Computed values

Within DFT-PBEsol, a 6-atom Co cluster on bare distorted cubic TaN(100) (lowest-energy 3D or upright configuration) (remark: the program warned about an electronic state; a soft, vacancy-free slab, unlike the real crystal) is found to have a minimum intra-cluster Co-Co bond length of 2.27 Å, a shortest distance to a surface N atom of 1.85 Å, a Bader net charge on the supported cluster (positive = electron-deficient) of -0.69 e, a net spin magnetisation of the cluster by Hirshfeld partitioning of 7.2 Bohr magnetons and a binding energy of the cluster to the surface, relative to the free cluster in the same frozen geometry (positive if bound) of 11.10 eV.
Within r2SCAN+rVV10, Co_4 cluster on the clean TiN(100) surface (energetically preferred flat adsorption geometry) is found to have a minimum intra-cluster Co-Co bond length of 2.31 Å, a shortest distance to a surface N atom of 1.86 Å, a Bader net charge on the supported cluster (positive = electron-deficient) of -0.01 e, a net spin magnetisation of the cluster by Hirshfeld partitioning of 6.4 Bohr magnetons and a binding energy of the cluster to the surface, relative to the free cluster in the same frozen geometry (positive if bound) of 6.29 eV.
Within r2SCAN+rVV10, monolayer MoSe₂ with an adsorbed Co_3 cluster (lowest-energy 3D or upright configuration) is found to have a minimum intra-cluster Co-Co bond length of 2.20 Å, a shortest distance to a surface Se atom of 2.25 Å, a Bader net charge on the supported cluster (positive = electron-deficient) of 0.54 e, a net spin magnetisation of the cluster by Hirshfeld partitioning of 5.3 Bohr magnetons and a binding energy of the cluster to the surface, relative to the free cluster in the same frozen geometry (positive if bound) of 2.92 eV.
Within r2SCAN+rVV10, a 5-atom Co cluster on Ru(0001) (lowest flat-lying form) is found to have a minimum intra-cluster Co-Co bond length of 2.51 Å, a shortest distance to a surface Ru atom of 2.42 Å, a Bader net charge on the supported cluster (positive = electron-deficient) of 0.67 e, a net spin magnetisation of the cluster by Hirshfeld partitioning of 10.6 Bohr magnetons and a binding energy of the cluster to the surface, relative to the free cluster in the same frozen geometry (positive if bound) of 12.93 eV.
Within r2SCAN+rVV10, Co_3 supported on α-cristobalite SiO₂(101) with Si-CH₃ groups at a coverage of 4.9 nm⁻² (energetically preferred flat adsorption geometry) (remark: an atom lies within the surface; the flat form isn't level) is found to have a minimum intra-cluster Co-Co bond length of 2.27 Å, a shortest distance to a surface H atom of 1.75 Å, a Bader net charge on the supported cluster (positive = electron-deficient) of 0.30 e, a net spin magnetisation of the cluster by Hirshfeld partitioning of 5.2 Bohr magnetons and a binding energy of the cluster to the surface, relative to the free cluster in the same frozen geometry (positive if bound) of 0.85 eV.
Within DFT-PBEsol, Co_2 cluster on the clean RuO₂(110) surface (energetically preferred flat adsorption geometry) (remark: the slab's magnetism may be an artefact) is found to have a minimum intra-cluster Co-Co bond length of 2.41 Å, a shortest distance to a surface O atom of 1.90 Å, a Bader net charge on the supported cluster (positive = electron-deficient) of 1.23 e, a net spin magnetisation of the cluster by Hirshfeld partitioning of 4.0 Bohr magnetons and a binding energy of the cluster to the surface, relative to the free cluster in the same frozen geometry (positive if bound) of 6.18 eV.
Within r2SCAN+rVV10, monolayer WSe₂ with an adsorbed Co_5 cluster (lowest-energy 3D or upright configuration) is found to have a minimum intra-cluster Co-Co bond length of 2.24 Å, a shortest distance to a surface Se atom of 2.23 Å, a Bader net charge on the supported cluster (positive = electron-deficient) of 0.53 e, a net spin magnetisation of the cluster by Hirshfeld partitioning of 9.3 Bohr magnetons and a binding energy of the cluster to the surface, relative to the free cluster in the same frozen geometry (positive if bound) of 2.58 eV.
a cluster of 4 Co atoms on a single layer of 1T-PtSe₂ (energetically preferred flat adsorption geometry) was studied in r2SCAN+rVV10 (remark: the flat form isn't level), where its minimum intra-cluster Co-Co bond length equals 2.27 Å, its shortest distance to a surface Se atom equals 2.26 Å, its Bader net charge on the supported cluster (positive = electron-deficient) equals 1.22 e, its net spin magnetisation of the cluster by Hirshfeld partitioning equals 8.2 Bohr magnetons and its binding energy of the cluster to the surface, relative to the free cluster in the same frozen geometry (positive if bound) equals 4.22 eV.
Co_2 cluster on the clean GaN(101̄0) surface (energetically preferred flat adsorption geometry) was studied in r2SCAN+rVV10, where its minimum intra-cluster Co-Co bond length equals 2.11 Å, its shortest distance to a surface N atom equals 1.92 Å, its Bader net charge on the supported cluster (positive = electron-deficient) equals 0.52 e, its net spin magnetisation of the cluster by Hirshfeld partitioning equals 4.2 Bohr magnetons and its binding energy of the cluster to the surface, relative to the free cluster in the same frozen geometry (positive if bound) equals 4.47 eV.
Within r2SCAN+rVV10, Co_4 on Si(111) terminated with 1 ML CH₃, counted as one CH₃ per top Si atom (lowest-energy 3D or upright configuration) (remark: may include a change of the surface itself; an atom lies within the surface) is found to have a minimum intra-cluster Co-Co bond length of 2.38 Å, a shortest distance to a surface H atom of 1.76 Å, a net spin magnetisation of the cluster by Hirshfeld partitioning of 3.7 Bohr magnetons and a binding energy of the cluster to the surface, relative to the free cluster in the same frozen geometry (positive if bound) of 6.63 eV.
Within DFT-PBEsol, Co3/Rh(111) (energetically preferred flat adsorption geometry) is found to have a minimum intra-cluster Co-Co bond length of 2.31 Å, a shortest distance to a surface Rh atom of 2.40 Å, a Bader net charge on the supported cluster (positive = electron-deficient) of 0.66 e, a net spin magnetisation of the cluster by Hirshfeld partitioning of 6.3 Bohr magnetons and a binding energy of the cluster to the surface, relative to the free cluster in the same frozen geometry (positive if bound) of 9.00 eV.
a 2-atom Co cluster on single-layer hexagonal BN (energetically preferred flat adsorption geometry) was studied in r2SCAN+rVV10, where its minimum intra-cluster Co-Co bond length equals 2.19 Å, its shortest distance to a surface N atom equals 2.14 Å, its Bader net charge on the supported cluster (positive = electron-deficient) equals 0.20 e, its net spin magnetisation of the cluster by Hirshfeld partitioning equals 4.0 Bohr magnetons and its binding energy of the cluster to the surface, relative to the free cluster in the same frozen geometry (positive if bound) equals 0.77 eV.
Co5/Pt(111) (lowest-energy 3D or upright configuration) was studied in r2SCAN+rVV10, where its minimum intra-cluster Co-Co bond length equals 2.19 Å, its shortest distance to a surface Pt atom equals 2.48 Å, its Bader net charge on the supported cluster (positive = electron-deficient) equals 1.63 e, its net spin magnetisation of the cluster by Hirshfeld partitioning equals 11.1 Bohr magnetons and its binding energy of the cluster to the surface, relative to the free cluster in the same frozen geometry (positive if bound) equals 11.08 eV.
a cluster of 6 Co atoms on a single layer of 1T-HfS₂ (energetically preferred flat adsorption geometry) was studied in r2SCAN+rVV10 (remark: the flat form isn't level), where its minimum intra-cluster Co-Co bond length equals 2.38 Å, its shortest distance to a surface S atom equals 2.11 Å, its Bader net charge on the supported cluster (positive = electron-deficient) equals 1.34 e, its net spin magnetisation of the cluster by Hirshfeld partitioning equals 8.6 Bohr magnetons and its binding energy of the cluster to the surface, relative to the free cluster in the same frozen geometry (positive if bound) equals 9.06 eV.
Co_5/β-Si₃N₄(0001) (bare surface) (energetically preferred flat adsorption geometry) was studied in r2SCAN+rVV10 (remark: the surface is metastable, as it has a lower form), where its minimum intra-cluster Co-Co bond length equals 2.34 Å, its shortest distance to a surface N atom equals 1.90 Å, its Bader net charge on the supported cluster (positive = electron-deficient) equals 2.26 e, its net spin magnetisation of the cluster by Hirshfeld partitioning equals 6.4 Bohr magnetons and its binding energy of the cluster to the surface, relative to the free cluster in the same frozen geometry (positive if bound) equals 15.28 eV.
cobalt cluster (n = 5) on a bare monoclinic-phase HfO₂(1̄11) substrate (energetically preferred flat adsorption geometry) was studied in r2SCAN+rVV10 (remark: the flat form isn't level), where its minimum intra-cluster Co-Co bond length equals 2.22 Å, its shortest distance to a surface O atom equals 1.92 Å, its Bader net charge on the supported cluster (positive = electron-deficient) equals 0.45 e, its net spin magnetisation of the cluster by Hirshfeld partitioning equals 10.9 Bohr magnetons and its binding energy of the cluster to the surface, relative to the free cluster in the same frozen geometry (positive if bound) equals 6.30 eV.
Co_2 cluster on the clean GaAs(110) surface (lowest-energy configuration found, surface reaction allowed) was studied in r2SCAN+rVV10 (remark: an atom lies within the surface; it reacts with the surface, and a lower structure may well be missing), where its minimum intra-cluster Co-Co bond length equals 2.48 Å, its shortest distance to a surface Ga atom equals 2.36 Å, its Bader net charge on the supported cluster (positive = electron-deficient) equals 0.53 e, its net spin magnetisation of the cluster by Hirshfeld partitioning equals 3.7 Bohr magnetons and its binding energy of the cluster to the surface, relative to the free cluster in the same frozen geometry (positive if bound) equals 5.13 eV.
Within r2SCAN+rVV10, Co6/Cu(100) (energetically preferred flat adsorption geometry) is found to have a minimum intra-cluster Co-Co bond length of 2.34 Å, a shortest distance to a surface Cu atom of 2.40 Å, a Bader net charge on the supported cluster (positive = electron-deficient) of 0.49 e, a net spin magnetisation of the cluster by Hirshfeld partitioning of 12.3 Bohr magnetons and a binding energy of the cluster to the surface, relative to the free cluster in the same frozen geometry (positive if bound) of 12.61 eV.
Within r2SCAN+rVV10, Co_2 on bare Ge(100)-p(2×2) with tilted (buckled) dimers (lowest-energy configuration found, surface reaction allowed) (remark: an atom lies within the surface; it reacts with the surface, and a lower structure may well be missing) is found to have a minimum intra-cluster Co-Co bond length of 2.68 Å, a shortest distance to a surface Ge atom of 2.18 Å, a Bader net charge on the supported cluster (positive = electron-deficient) of -0.31 e, a net spin magnetisation of the cluster by Hirshfeld partitioning of 1.0 Bohr magnetons and a binding energy of the cluster to the surface, relative to the free cluster in the same frozen geometry (positive if bound) of 6.41 eV.
Within r2SCAN+rVV10, Co6/Ag(111) (lowest-energy 3D or upright configuration) is found to have a minimum intra-cluster Co-Co bond length of 2.15 Å, a shortest distance to a surface Ag atom of 2.60 Å, a Bader net charge on the supported cluster (positive = electron-deficient) of 0.63 e, a net spin magnetisation of the cluster by Hirshfeld partitioning of 12.4 Bohr magnetons and a binding energy of the cluster to the surface, relative to the free cluster in the same frozen geometry (positive if bound) of 7.29 eV.
Within r2SCAN+rVV10, Co5/Ta(110) (energetically preferred flat adsorption geometry) (remark: its magnetic state differs between methods) is found to have a minimum intra-cluster Co-Co bond length of 2.52 Å, a shortest distance to a surface Ta atom of 2.39 Å, a Bader net charge on the supported cluster (positive = electron-deficient) of -2.22 e, a net spin magnetisation of the cluster by Hirshfeld partitioning of 8.6 Bohr magnetons and a binding energy of the cluster to the surface, relative to the free cluster in the same frozen geometry (positive if bound) of 15.99 eV.
Co_6 cluster on the clean NiAl(110) surface (energetically preferred flat adsorption geometry) was studied in r2SCAN+rVV10, where its minimum intra-cluster Co-Co bond length equals 2.32 Å, its shortest distance to a surface Ni atom equals 2.33 Å, its Bader net charge on the supported cluster (positive = electron-deficient) equals -1.31 e, its net spin magnetisation of the cluster by Hirshfeld partitioning equals 11.6 Bohr magnetons and its binding energy of the cluster to the surface, relative to the free cluster in the same frozen geometry (positive if bound) equals 11.86 eV.
Within r2SCAN+rVV10, a 5-atom Co cluster on bare WC(0001), ending in W (lowest heaped or upright form) is found to have a minimum intra-cluster Co-Co bond length of 2.31 Å, a shortest distance to a surface W atom of 2.40 Å, a Bader net charge on the supported cluster (positive = electron-deficient) of -0.75 e, a net spin magnetisation of the cluster by Hirshfeld partitioning of 9.7 Bohr magnetons and a binding energy of the cluster to the surface, relative to the free cluster in the same frozen geometry (positive if bound) of 11.96 eV.